Simulation summary

Task: estimate the r²SCAN + SOC result for Au<sub>3</sub>Ni<sub>13</sub> (space group Amm2).
Answer: magnetic anisotropy constant 0.31 MJ/m³, magnetic anisotropy energy 0.029 meV per magnetic atom, magnetic anisotropy field 1.3 T, magnetic hardness parameter 1.04 and bound on the energy product 72 kJ/m³

Task: estimate the r2SCAN result for Ca<sub>2</sub>VO<sub>7</sub>As (space group Cm) (at T = 300 K).
Answer: lattice thermal conductivity within one 100 nm grain (a) 3.6 W/(m K), lattice thermal conductivity within one 100 nm grain (b) 2.7 W/(m K) and lattice thermal conductivity within one 100 nm grain (c) 3.0 W/(m K)

Task: estimate the r2SCAN result for ReLiO<sub>2</sub>F<sub>4</sub> (space group P-42<sub>1</sub>m).
Answer: powder d 0.02 pm/V and largest d with pump and harmonic polarised alike 0.03 pm/V

Q: What does r2SCAN give for Ga<sub>8</sub>Pt<sub>6</sub>Mg (space group R-3)?
A: The field gradient Vzz (Pt) is -7.74 ×10²¹ V/m² and the field gradient's asymmetry (Pt) is 0.12.